Formula	System	Method	Remark	Result
amorphous HfO₂ bearing 6.7 OH groups per square nanometer	surface Hf atom (bonded to 6 O, and to F of the adsorbate; 3.1 Å below the adsorbate-free surface's top heavy atom) beside reacted CF2 (turned into CHF2 (with H from the slab, on Hf and O)), adsorption density 0.84 nm⁻²	PBEsol ΔSCF on r2SCAN+rVV10 geometries	its lab check passed, but had no case like this; one small patch, and a learned potential made the glass; its calibration, in a metal, may not carry over; other products may be lower; less sure for a transition metal in a compound	EB(Hf 4f7/2) (adsorbate-free surface E_vac = 0, calibrated to one experimental line) 20.77 eV
bare β-Ga2O3(010)	Hf atom (in Cl3Hf; bonded to 3 Cl, and to 3 O of the surface) of reacted HfCl4 (split into Cl3Hf (on Ga and O) and Cl (on Ga)), coverage 0.73 per nm²	PBEsol ΔSCF on r2SCAN+rVV10 geometries	its lab check passed, but had no case like this; the surface is metastable, as it has a lower form; its calibration, in a metal, may not carry over; other products may be lower; less sure for a transition metal in a compound	EB(Hf 4f7/2) (adsorbate-free surface E_vac = 0, calibrated to one experimental line) 21.88 eV
pristine (001) facet of C54-type TiSi₂	Hf atom (in C6H18HfN3; bonded to 3 N, and to 2 Si of the surface) of reacted HfCp(NMe2)3 (split into C6H18HfN3 (on Si and Ti) and C5H5 (on Ti)), adsorption density 0.64 nm⁻²	r2SCAN ΔSCF on r2SCAN+rVV10 geometries	its lab check passed, but had no case like this; the thin slab distorts; the surface is metastable, as it has a lower form; its calibration, in a metal, may not carry over; other products may be lower; less sure for a transition metal in a compound	Hf 4f7/2 core-level binding energy (CLBE, Fermi-level reference, aligned to one measured peak) 14.85 eV